MACE-MPA-0 (machine-learned potential) gives WHf2TiO8 [C222, #21] a mean atomic volume of 13.5 Å³ per atom.